DFT results

Q: What does r2SCAN+D3(BJ) give for a neutral vacancy on the tellurium sublattice (VTe) (6-fold site) in TaTe$_5$ [Cmcm, orthorhombic] (periodic cell with 36 atoms)?
A: The density of states within about 0.4 eV of the Fermi level is 0.400 states/eV per atom.

When undoped MoO3 (Pnma) is measured, the band gap is 2.9 eV.
Q: What does HSE06 give for substitutional nitrogen on the oxygen site (NO) (next to 1 Mo) in MoO$_3$ [Pnna, orthorhombic] (site fraction 1/24)?
A: The calculated widest gap near the Fermi level is 1.696 eV, the calculated gap between filled and empty levels is 1.696 eV, the net spin moment of the cell is 1 μB and the largest spin moment on one atom is 0.601 μB.